Computed values

According to PBE, Ir2 Ni1 Ru1 Si8 (P2/m) has an average DOS within approximately ±0.4 eV of the Fermi level of 0.362 states/eV per atom.